Computed values

## MoO2Br2 adsorbed on Mo(110) precovered with 3.6 Br per nm², 1.12 nm² cell
rev-vdW-DF2 results
remark: the layer rearranges into a higher form than its reference, and a lower one may exist; it may split as it lands
shortest adsorbate-surface Mo-Mo bond length: 2.41 Å
shortest adsorbate-to-substrate Br–Mo bond distance: 2.76 Å
shortest adsorbate-to-substrate O–Mo bond distance: 2.04 Å
longest Mo-Br bond length in the adsorbate: 2.72 Å
longest Mo-O bond length in the adsorbate: 2.12 Å